Relaxed structures from a DFT study of Sc on Pd's site at the 1/2⟨110⟩ edge dislocation in Pd (Fm-3m)

They can include metastable forms and reference structures, such as a clean host or a free molecule. Learned potentials proposed many of the starting structures, and made any amorphous part.

The defect in the dipole's cell (Pd743Sc), relaxed in PBEsol with the first 506 atoms held:
744
Lattice="42.7653 0 0 0.0709 26.8455 2.3746 0 0 9.4982" pbc="T T T"
Pd 17.099 1.223 0.717
Pd 42.672 1.163 0.729
Pd 2.759 1.301 0.702
Pd 5.615 1.403 0.681
Pd 8.49 1.445 0.675
Pd 11.375 1.429 0.677
Pd 14.242 1.353 0.69
Pd 28.56 7.422 0.691
Pd 31.296 7.415 0.692
Pd 34.032 7.45 0.688
Pd 25.825 7.469 0.686
Pd 36.768 7.527 0.678
Pd 23.094 7.56 0.677
Pd 17.703 7.836 0.699
Pd 2.09 7.926 0.721
Pd 39.826 1.018 0.753
Pd 15.075 7.994 0.783
Pd 4.701 8.055 0.832
Pd 12.482 8.064 0.921
Pd 9.889 8.043 1.013
Pd 7.291 8.064 0.969
Pd 1.243 3.424 1.444
Pd 15.761 3.484 1.424
Pd 4.111 3.552 1.403
Pd 7.01 3.616 1.367
Pd 9.948 3.619 1.358
Pd 12.875 3.589 1.381
Pd 35.514 3.035 1.523
Pd 38.33 3.146 1.502
Pd 21.464 3.19 1.493
Pd 18.623 3.336 1.463
Pd 41.16 3.28 1.475
Pd 27.237 9.691 1.487
Pd 29.941 9.666 1.484
Pd 32.646 9.678 1.485
Pd 35.349 9.732 1.488
Pd 24.538 9.759 1.493
Pd 38.043 9.832 1.492
Pd 21.853 9.876 1.502
Pd 19.187 10.027 1.525
Pd 40.721 9.968 1.505
Pd 0.616 10.122 1.538
Pd 16.535 10.191 1.566
Pd 3.267 10.27 1.586
Pd 5.924 10.349 1.65
Pd 13.882 10.313 1.624
Pd 40.577 16.795 1.613
Pd 0.483 16.94 1.633
Pd 16.674 16.993 1.633
Pd 3.171 17.056 1.639
Pd 5.872 17.128 1.643
Pd 11.281 17.143 1.644
Pd 13.982 17.092 1.639
Pd 8.577 17.154 1.645
Pd 11.226 10.348 1.686
Pd 8.577 10.352 1.699
Pd 8.475 5.786 1.98
Pd 11.438 5.781 2
Pd 14.426 5.729 2.107
Pd 5.493 5.775 2.059
Pd 39.642 5.413 2.242
Pd 20.17 5.457 2.229
Pd 42.453 5.544 2.21
Pd 17.334 5.599 2.187
Pd 2.546 5.68 2.16
Pd 25.754 5.236 2.28
Pd 28.529 5.183 2.29
Pd 31.3 5.176 2.292
Pd 34.073 5.216 2.284
Pd 22.97 5.331 2.259
Pd 36.852 5.298 2.267
Pd 36.66 12.037 2.307
Pd 20.579 12.222 2.337
Pd 39.332 12.167 2.324
Pd 41.996 12.32 2.348
Pd 4.317 26.004 2.342
Pd 12.827 26.043 2.337
Pd 7.152 26.075 2.332
Pd 9.99 26.089 2.332
Pd 17.918 12.384 2.362
Pd 1.894 12.47 2.375
Pd 15.253 12.525 2.39
Pd 4.564 12.58 2.404
Pd 7.238 12.622 2.434
Pd 9.909 12.623 2.443
Pd 12.581 12.602 2.422
Pd 4.473 19.346 2.444
Pd 15.414 19.299 2.449
Pd 7.209 19.397 2.438
Pd 9.945 19.406 2.438
Pd 12.681 19.374 2.441
Pd 38.553 25.603 2.409
Pd 41.402 25.748 2.385
Pd 18.509 25.806 2.376
Pd 1.48 25.888 2.362
Pd 15.665 25.943 2.352
Pd 41.786 19.131 2.461
Pd 1.74 19.254 2.455
Pd 9.933 1.444 3.05
Pd 21.734 7.62 3.048
Pd 38.132 7.58 3.047
Pd 40.849 7.706 3.042
Pd 38.405 0.949 3.139
Pd 18.526 1.148 3.105
Pd 41.248 1.09 3.115
Pd 1.333 1.235 3.09
Pd 15.671 1.293 3.078
Pd 4.186 1.359 3.065
Pd 7.05 1.432 3.051
Pd 12.811 1.399 3.056
Pd 27.192 7.44 3.064
Pd 29.928 7.414 3.066
Pd 32.664 7.428 3.065
Pd 24.458 7.51 3.056
Pd 35.4 7.484 3.058
Pd 0.767 7.849 3.065
Pd 19.036 7.759 3.056
Pd 16.382 7.917 3.107
Pd 3.401 8 3.143
Pd 37.971 14.367 3.131
Pd 13.777 8.047 3.224
Pd 40.634 14.519 3.158
Pd 19.286 14.579 3.166
Pd 0.533 14.671 3.181
Pd 16.62 14.729 3.186
Pd 3.207 14.797 3.197
Pd 13.942 14.833 3.203
Pd 5.89 14.87 3.212
Pd 8.575 14.893 3.223
Pd 11.259 14.882 3.219
Pd 3.027 21.535 3.233
Pd 16.91 21.475 3.249
Pd 5.805 21.612 3.218
Pd 8.577 21.646 3.212
Pd 11.348 21.633 3.215
Pd 14.124 21.575 3.226
Pd 5.997 8.076 3.279
Pd 40.196 21.293 3.289
Pd 0.238 21.423 3.258
Pd 8.589 8.047 3.383
Pd 11.187 8.053 3.356
Pd 8.476 3.621 3.733
Pd 11.417 3.611 3.74
Pd 17.194 3.412 3.819
Pd 42.581 3.352 3.835
Pd 2.674 3.493 3.799
Pd 14.322 3.546 3.776
Pd 5.555 3.595 3.758
Pd 36.921 3.086 3.888
Pd 39.743 3.211 3.863
Pd 20.046 3.261 3.853
Pd 25.887 9.719 3.865
Pd 28.589 9.673 3.86
Pd 31.293 9.667 3.858
Pd 33.998 9.699 3.861
Pd 23.193 9.812 3.871
Pd 36.698 9.776 3.864
Pd 20.518 9.949 3.886
Pd 39.384 9.897 3.871
Pd 42.053 10.044 3.894
Pd 17.86 10.109 3.918
Pd 1.941 10.2 3.935
Pd 4.595 10.321 3.991
Pd 12.553 10.34 4.032
Pd 15.209 10.262 3.968
Pd 39.249 16.718 3.97
Pd 18.014 16.927 4.001
Pd 41.91 16.87 4
Pd 1.825 17.003 4.012
Pd 15.33 17.049 4.011
Pd 4.52 17.098 4.015
Pd 7.224 17.146 4.019
Pd 12.632 17.124 4.016
Pd 9.929 17.153 4.02
Pd 41.49 23.557 4.024
Pd 1.553 23.69 3.998
Pd 15.594 23.741 3.99
Pd 4.367 23.796 3.978
Pd 12.782 23.831 3.973
Pd 7.174 23.86 3.968
Pd 9.977 23.872 3.967
Pd 9.901 10.349 4.076
Pd 7.252 10.355 4.055
Pd 6.989 5.788 4.382
Pd 9.954 5.783 4.352
Pd 12.933 5.767 4.423
Pd 4.006 5.738 4.491
Pd 15.892 5.67 4.529
Pd 24.363 5.279 4.645
Pd 21.572 5.391 4.62
Pd 38.245 5.352 4.63
Pd 18.758 5.527 4.585
Pd 41.043 5.477 4.601
Pd 1.108 5.613 4.563
Pd 27.142 5.204 4.661
Pd 29.914 5.174 4.666
Pd 32.686 5.19 4.664
Pd 35.461 5.252 4.652
Pd 35.319 11.989 4.675
Pd 21.912 12.145 4.7
Pd 37.998 12.097 4.69
Pd 40.665 12.242 4.71
Pd 19.249 12.303 4.723
Pd 0.562 12.397 4.736
Pd 42.824 25.82 4.747
Pd 17.086 25.878 4.738
Pd 2.899 25.951 4.726
Pd 5.735 26.046 4.71
Pd 14.246 25.999 4.718
Pd 8.571 26.089 4.706
Pd 11.409 26.073 4.708
Pd 3.228 12.533 4.763
Pd 16.587 12.46 4.75
Pd 5.901 12.609 4.794
Pd 8.574 12.625 4.817
Pd 11.244 12.617 4.81
Pd 13.917 12.572 4.78
Pd 40.437 19.062 4.831
Pd 0.378 19.195 4.834
Pd 16.778 19.246 4.829
Pd 3.105 19.305 4.824
Pd 14.048 19.342 4.819
Pd 5.841 19.377 4.815
Pd 8.577 19.406 4.812
Pd 11.313 19.395 4.813
Pd 39.978 25.675 4.771
Pd 5.615 1.403 5.43
Pd 8.49 1.445 5.424
Pd 11.375 1.429 5.426
Pd 14.242 1.353 5.44
Pd 28.56 7.422 5.44
Pd 31.296 7.415 5.441
Pd 34.032 7.45 5.437
Pd 25.825 7.469 5.435
Pd 36.768 7.527 5.427
Pd 23.094 7.56 5.426
Pd 39.493 7.641 5.417
Pd 20.381 7.686 5.423
Pd 17.703 7.836 5.448
Pd 42.196 7.776 5.423
Pd 39.826 1.018 5.502
Pd 17.099 1.223 5.466
Pd 42.672 1.163 5.478
Pd 2.759 1.301 5.452
Pd 2.09 7.926 5.47
Pd 15.075 7.994 5.532
Pd 39.303 14.441 5.519
Pd 41.965 14.597 5.545
Pd 4.701 8.055 5.581
Pd 1.869 14.739 5.564
Pd 17.954 14.658 5.551
Pd 4.548 14.841 5.579
Pd 15.282 14.788 5.569
Pd 7.233 14.886 5.593
Pd 9.917 14.891 5.597
Pd 12.601 14.864 5.586
Pd 41.603 21.359 5.647
Pd 1.634 21.482 5.619
Pd 15.515 21.529 5.611
Pd 4.417 21.579 5.599
Pd 7.191 21.635 5.588
Pd 9.963 21.645 5.587
Pd 12.735 21.609 5.594
Pd 7.291 8.064 5.718
Pd 12.482 8.064 5.67
Pd 9.889 8.043 5.763
Pd 7.01 3.616 6.116
Pd 9.948 3.619 6.107
Pd 12.875 3.589 6.13
Pd 21.464 3.19 6.242
Pd 18.623 3.336 6.212
Pd 41.16 3.28 6.225
Pd 1.243 3.424 6.193
Pd 15.761 3.484 6.173
Pd 4.111 3.552 6.153
Pd 27.237 9.691 6.236
Pd 29.941 9.666 6.233
Pd 32.646 9.678 6.234
Pd 35.349 9.732 6.237
Pd 24.538 9.759 6.242
Pd 38.043 9.832 6.241
Pd 35.514 3.035 6.272
Pd 38.33 3.146 6.251
Pd 21.853 9.876 6.251
Pd 19.187 10.027 6.274
Pd 40.721 9.968 6.254
Pd 0.616 10.122 6.287
Pd 16.535 10.191 6.316
Pd 3.267 10.27 6.336
Pd 5.771 23.834 6.346
Pd 8.575 23.873 6.341
Pd 11.379 23.858 6.343
Pd 5.924 10.349 6.399
Pd 11.226 10.348 6.435
Pd 13.882 10.313 6.373
Pd 8.577 10.352 6.448
Pd 40.577 16.795 6.362
Pd 0.483 16.94 6.382
Pd 16.674 16.993 6.382
Pd 3.171 17.056 6.388
Pd 5.872 17.128 6.392
Pd 11.281 17.143 6.393
Pd 13.982 17.092 6.388
Pd 8.577 17.154 6.395
Pd 40.069 23.486 6.413
Pd 0.141 23.626 6.385
Pd 2.961 23.748 6.362
Pd 17.005 23.681 6.376
Pd 14.187 23.792 6.355
Pd 8.475 5.786 6.729
Pd 11.438 5.781 6.749
Pd 5.493 5.775 6.808
Pd 17.334 5.599 6.937
Pd 2.546 5.68 6.909
Pd 14.426 5.729 6.856
Pd 25.754 5.236 7.029
Pd 28.529 5.183 7.039
Pd 31.3 5.176 7.041
Pd 34.073 5.216 7.034
Pd 22.97 5.331 7.008
Pd 36.852 5.298 7.016
Pd 39.642 5.413 6.991
Pd 20.17 5.457 6.978
Pd 42.453 5.544 6.959
Pd 36.66 12.037 7.057
Pd 20.579 12.222 7.086
Pd 39.332 12.167 7.073
Pd 41.996 12.32 7.097
Pd 17.918 12.384 7.111
Pd 1.894 12.47 7.124
Pd 15.253 12.525 7.139
Pd 41.402 25.748 7.134
Pd 18.509 25.806 7.125
Pd 1.48 25.888 7.111
Pd 15.665 25.943 7.102
Pd 4.317 26.004 7.091
Pd 12.827 26.043 7.086
Pd 7.152 26.075 7.082
Pd 9.99 26.089 7.081
Pd 4.564 12.58 7.153
Pd 7.238 12.622 7.183
Pd 9.909 12.623 7.192
Pd 12.581 12.602 7.171
Pd 41.786 19.131 7.21
Pd 1.74 19.254 7.204
Pd 4.473 19.346 7.193
Pd 15.414 19.299 7.198
Pd 7.209 19.397 7.187
Pd 9.945 19.406 7.187
Pd 12.681 19.374 7.19
Pd 38.553 25.603 7.159
Pd 1.333 1.235 7.839
Pd 15.671 1.293 7.827
Pd 4.186 1.359 7.814
Pd 7.05 1.432 7.799
Pd 9.933 1.444 7.799
Pd 12.811 1.399 7.805
Pd 27.192 7.44 7.813
Pd 29.928 7.414 7.815
Pd 32.664 7.428 7.814
Pd 24.458 7.51 7.805
Pd 35.4 7.484 7.807
Pd 21.734 7.62 7.797
Pd 38.132 7.58 7.796
Pd 40.849 7.706 7.791
Pd 0.767 7.849 7.814
Pd 19.036 7.759 7.804
Pd 38.405 0.949 7.887
Pd 18.526 1.148 7.854
Pd 41.248 1.09 7.864
Pd 16.382 7.917 7.856
Pd 3.401 8 7.892
Pd 37.971 14.367 7.88
Pd 40.634 14.519 7.907
Pd 19.286 14.579 7.915
Pd 0.533 14.671 7.93
Pd 16.62 14.729 7.935
Pd 3.207 14.797 7.946
Pd 13.777 8.047 7.973
Pd 5.997 8.076 8.028
Pd 13.942 14.833 7.953
Pd 5.89 14.87 7.961
Pd 8.575 14.893 7.972
Pd 11.259 14.883 7.968
Pd 40.196 21.293 8.038
Pd 0.238 21.423 8.007
Pd 3.027 21.535 7.982
Pd 16.91 21.475 7.998
Pd 5.805 21.612 7.967
Pd 8.577 21.646 7.961
Pd 11.348 21.633 7.964
Pd 14.124 21.575 7.975
Pd 8.589 8.047 8.132
Pd 11.187 8.053 8.105
Pd 2.674 3.493 8.548
Pd 14.322 3.546 8.525
Pd 5.555 3.595 8.507
Pd 8.476 3.621 8.482
Pd 11.417 3.611 8.489
Pd 36.921 3.086 8.637
Pd 39.743 3.211 8.612
Pd 20.046 3.261 8.602
Pd 17.194 3.412 8.568
Pd 42.581 3.352 8.584
Pd 25.887 9.719 8.614
Pd 28.589 9.673 8.609
Pd 31.293 9.667 8.607
Pd 33.998 9.699 8.61
Pd 23.193 9.812 8.62
Pd 36.698 9.776 8.613
Pd 20.518 9.949 8.635
Pd 39.384 9.897 8.62
Pd 42.053 10.044 8.642
Pd 17.86 10.109 8.667
Pd 1.941 10.2 8.684
Pd 4.595 10.321 8.74
Pd 15.209 10.262 8.717
Pd 39.249 16.718 8.719
Pd 18.014 16.927 8.75
Pd 41.91 16.87 8.749
Pd 1.553 23.69 8.748
Pd 15.594 23.741 8.739
Pd 4.367 23.796 8.727
Pd 12.782 23.831 8.722
Pd 7.174 23.86 8.717
Pd 9.977 23.872 8.716
Pd 9.901 10.349 8.825
Pd 12.553 10.34 8.781
Pd 7.252 10.355 8.804
Pd 1.825 17.003 8.761
Pd 15.33 17.049 8.76
Pd 4.52 17.098 8.764
Pd 7.224 17.146 8.768
Pd 12.632 17.124 8.765
Pd 9.929 17.153 8.769
Pd 41.49 23.557 8.773
Pd 6.989 5.788 9.131
Pd 9.954 5.783 9.101
Pd 4.006 5.738 9.24
Pd 12.933 5.767 9.172
Pd 18.758 5.527 9.334
Pd 1.108 5.613 9.312
Pd 15.892 5.67 9.278
Pd 27.142 5.204 9.41
Pd 29.914 5.174 9.415
Pd 32.686 5.19 9.413
Pd 24.363 5.279 9.394
Pd 35.461 5.252 9.401
Pd 21.572 5.391 9.368
Pd 38.245 5.352 9.379
Pd 41.043 5.477 9.35
Pd 35.319 11.989 9.424
Pd 21.912 12.145 9.449
Pd 37.998 12.097 9.438
Pd 40.665 12.242 9.459
Pd 19.249 12.303 9.472
Pd 0.562 12.397 9.485
Pd 3.228 12.533 9.512
Pd 16.587 12.46 9.499
Pd 5.901 12.609 9.543
Pd 13.917 12.572 9.529
Pd 39.978 25.675 9.52
Pd 42.824 25.82 9.496
Pd 17.086 25.878 9.487
Pd 2.899 25.951 9.474
Pd 5.735 26.046 9.459
Pd 14.246 25.999 9.467
Pd 8.571 26.089 9.455
Pd 11.409 26.073 9.457
Pd 8.574 12.625 9.566
Pd 11.244 12.617 9.559
Pd 40.437 19.062 9.58
Pd 0.378 19.195 9.583
Pd 16.778 19.246 9.578
Pd 3.105 19.305 9.573
Pd 14.048 19.342 9.568
Pd 5.841 19.377 9.564
Pd 8.577 19.406 9.561
Pd 11.313 19.395 9.562
Pd 39.493 7.641 10.166
Pd 20.381 7.686 10.172
Pd 42.196 7.776 10.172
Pd 39.303 14.441 10.268
Pd 41.965 14.597 10.294
Pd 1.869 14.739 10.313
Pd 17.954 14.658 10.3
Pd 4.548 14.841 10.328
Pd 15.282 14.788 10.318
Pd 7.233 14.886 10.342
Pd 9.917 14.891 10.346
Pd 12.601 14.864 10.335
Pd 4.417 21.579 10.348
Pd 7.191 21.635 10.337
Pd 9.963 21.645 10.336
Pd 12.735 21.609 10.343
Pd 41.603 21.359 10.396
Pd 1.634 21.482 10.368
Pd 15.515 21.529 10.36
Pd 0.141 23.626 11.134
Pd 2.961 23.748 11.111
Pd 17.005 23.681 11.125
Pd 5.771 23.834 11.095
Pd 14.187 23.792 11.104
Pd 8.575 23.873 11.09
Pd 11.379 23.858 11.092
Pd 40.069 23.486 11.162
Pd 19.952 1.072 0.744
Pd 28.477 0.739 0.794
Pd 31.315 0.735 0.795
Pd 25.64 0.81 0.785
Pd 34.15 0.785 0.791
Pd 22.8 0.927 0.767
Pd 36.987 0.885 0.775
Pd 29.904 2.947 1.535
Pd 27.1 2.981 1.53
Pd 32.707 2.968 1.533
Pd 24.289 3.068 1.515
Pd 24.653 16.541 1.53
Pd 27.31 16.468 1.468
Pd 32.612 16.46 1.457
Pd 35.27 16.51 1.52
Pd 37.922 16.639 1.574
Pd 22.003 16.692 1.581
Pd 19.347 16.853 1.616
Pd 28.663 18.775 2.118
Pd 31.261 18.762 2.13
Pd 33.857 18.743 2.248
Pd 28.609 11.932 2.286
Pd 31.293 11.925 2.283
Pd 25.925 11.975 2.3
Pd 33.979 11.955 2.293
Pd 23.246 12.075 2.316
Pd 26.076 18.76 2.263
Pd 36.457 18.839 2.375
Pd 23.473 18.885 2.389
Pd 20.826 19.043 2.444
Pd 39.098 18.988 2.442
Pd 27.083 25.407 2.448
Pd 32.838 25.394 2.449
Pd 24.221 25.511 2.426
Pd 35.702 25.477 2.435
Pd 21.362 25.654 2.401
Pd 18.134 19.184 2.456
Pd 29.958 25.371 2.453
Pd 21.375 0.998 3.131
Pd 27.286 14.21 3.081
Pd 29.958 14.191 3.062
Pd 32.63 14.195 3.073
Pd 35.303 14.249 3.103
Pd 24.61 14.277 3.111
Pd 21.946 14.417 3.139
Pd 29.898 0.733 3.169
Pd 27.057 0.77 3.165
Pd 32.741 0.762 3.173
Pd 35.57 0.83 3.16
Pd 24.214 0.871 3.156
Pd 22.538 21.205 3.319
Pd 37.357 21.157 3.332
Pd 19.706 21.347 3.278
Pd 25.47 21.077 3.404
Pd 34.442 21.052 3.418
Sc 28.477 21.023 3.511
Pd 31.443 21.027 3.51
Pd 28.639 16.471 3.814
Pd 31.286 16.459 3.807
Pd 25.696 3.019 3.899
Pd 28.502 2.957 3.908
Pd 31.305 2.952 3.91
Pd 34.111 2.997 3.905
Pd 22.878 3.125 3.88
Pd 25.981 16.489 3.873
Pd 33.941 16.473 3.863
Pd 23.328 16.61 3.932
Pd 36.597 16.567 3.923
Pd 20.677 16.774 3.975
Pd 21.262 23.468 4.044
Pd 18.418 23.615 4.015
Pd 27.03 23.209 4.122
Pd 29.948 23.189 4.143
Pd 32.886 23.208 4.125
Pd 24.134 23.322 4.079
Pd 35.784 23.284 4.093
Pd 38.647 23.415 4.055
Pd 29.971 18.778 4.488
Pd 27.364 18.747 4.565
Pd 32.566 18.742 4.552
Pd 27.267 11.949 4.667
Pd 29.951 11.927 4.657
Pd 32.635 11.936 4.662
Pd 24.584 12.018 4.683
Pd 24.776 18.809 4.706
Pd 35.156 18.775 4.691
Pd 37.772 18.913 4.792
Pd 22.156 18.965 4.798
Pd 19.485 19.117 4.829
Pd 28.517 25.385 4.828
Pd 31.417 25.394 4.831
Pd 34.275 25.429 4.818
Pd 25.637 25.469 4.817
Pd 37.129 25.536 4.797
Pd 22.789 25.581 4.788
Pd 19.935 25.73 4.763
Pd 28.622 14.197 5.443
Pd 31.293 14.193 5.439
Pd 28.477 0.744 5.537
Pd 31.315 0.734 5.545
Pd 25.64 0.809 5.535
Pd 34.153 0.786 5.543
Pd 22.798 0.928 5.519
Pd 36.987 0.885 5.525
Pd 19.951 1.072 5.493
Pd 25.948 14.234 5.471
Pd 33.966 14.216 5.462
Pd 23.278 14.342 5.5
Pd 36.638 14.301 5.492
Pd 20.616 14.498 5.527
Pd 18.306 21.414 5.638
Pd 23.987 21.136 5.719
Pd 35.904 21.096 5.744
Pd 38.782 21.224 5.683
Pd 21.12 21.277 5.671
Pd 26.968 21.04 5.842
Pd 32.94 21.033 5.839
Pd 29.969 21.038 5.908
Pd 27.312 16.464 6.221
Pd 29.96 16.467 6.179
Pd 32.611 16.462 6.206
Pd 29.904 2.947 6.284
Pd 27.1 2.981 6.279
Pd 32.707 2.966 6.284
Pd 24.289 3.066 6.266
Pd 24.654 16.541 6.28
Pd 35.269 16.51 6.269
Pd 37.922 16.639 6.323
Pd 22.004 16.692 6.33
Pd 19.348 16.853 6.365
Pd 37.216 23.345 6.448
Pd 22.694 23.392 6.435
Pd 19.839 23.543 6.404
Pd 28.483 23.199 6.511
Pd 31.435 23.202 6.512
Pd 34.341 23.237 6.486
Pd 25.567 23.261 6.474
Pd 28.666 18.774 6.872
Pd 31.268 18.766 6.876
Pd 28.609 11.931 7.035
Pd 31.293 11.927 7.031
Pd 25.924 11.975 7.049
Pd 33.978 11.956 7.042
Pd 33.857 18.746 6.995
Pd 26.076 18.761 7.009
Pd 23.246 12.075 7.065
Pd 36.456 18.838 7.124
Pd 23.476 18.887 7.136
Pd 20.829 19.044 7.194
Pd 39.098 18.989 7.192
Pd 18.135 19.185 7.206
Pd 27.078 25.409 7.192
Pd 29.963 25.373 7.196
Pd 32.844 25.399 7.202
Pd 24.216 25.514 7.178
Pd 35.702 25.477 7.184
Pd 21.362 25.655 7.15
Pd 27.285 14.205 7.832
Pd 29.957 14.19 7.812
Pd 32.629 14.198 7.822
Pd 29.895 0.729 7.918
Pd 27.06 0.767 7.914
Pd 32.731 0.751 7.918
Pd 35.568 0.83 7.909
Pd 24.223 0.862 7.901
Pd 21.377 0.998 7.881
Pd 24.612 14.28 7.861
Pd 35.303 14.25 7.852
Pd 21.946 14.418 7.888
Pd 19.711 21.348 8.028
Pd 25.427 21.075 8.144
Pd 22.545 21.207 8.069
Pd 37.349 21.157 8.083
Pd 34.426 21.054 8.171
Pd 28.471 21.033 8.254
Pd 31.484 21.029 8.259
Pd 25.696 3.017 8.648
Pd 22.879 3.123 8.629
Pd 25.981 16.491 8.625
Pd 28.638 16.464 8.564
Pd 31.287 16.459 8.558
Pd 33.941 16.475 8.612
Pd 31.305 2.949 8.659
Pd 28.502 2.956 8.657
Pd 34.11 2.995 8.653
Pd 23.328 16.612 8.681
Pd 36.597 16.567 8.673
Pd 20.678 16.774 8.724
Pd 24.126 23.323 8.835
Pd 35.782 23.285 8.843
Pd 38.645 23.414 8.804
Pd 21.264 23.469 8.795
Pd 18.42 23.614 8.764
Pd 27.017 23.212 8.867
Pd 29.959 23.188 8.886
Pd 32.896 23.212 8.884
Pd 29.969 18.768 9.226
Pd 27.372 18.746 9.302
Pd 32.563 18.743 9.306
Pd 27.266 11.947 9.416
Pd 29.951 11.924 9.405
Pd 32.636 11.935 9.41
Pd 24.584 12.018 9.432
Pd 35.153 18.777 9.44
Pd 24.782 18.81 9.458
Pd 37.77 18.913 9.541
Pd 22.161 18.967 9.548
Pd 37.129 25.536 9.546
Pd 22.79 25.581 9.539
Pd 19.935 25.731 9.512
Pd 19.488 19.117 9.578
Pd 25.652 25.45 9.563
Pd 28.518 25.388 9.561
Pd 31.399 25.373 9.576
Pd 34.275 25.43 9.57
Pd 25.946 14.233 10.221
Pd 28.622 14.194 10.192
Pd 31.295 14.186 10.187
Pd 33.967 14.215 10.211
Pd 23.277 14.342 10.249
Pd 36.639 14.301 10.241
Pd 20.616 14.498 10.276
Pd 38.782 21.223 10.43
Pd 21.122 21.278 10.421
Pd 18.306 21.413 10.386
Pd 23.996 21.135 10.487
Pd 35.903 21.097 10.493
Pd 26.966 21.035 10.576
Pd 29.958 21.023 10.636
Pd 32.932 21.031 10.61
Pd 29.965 16.455 10.927
Pd 34.341 23.236 11.24
Pd 25.582 23.254 11.229
Pd 37.217 23.345 11.197
Pd 22.695 23.392 11.189
Pd 19.838 23.543 11.153
Pd 28.485 23.189 11.257
Pd 31.416 23.191 11.266
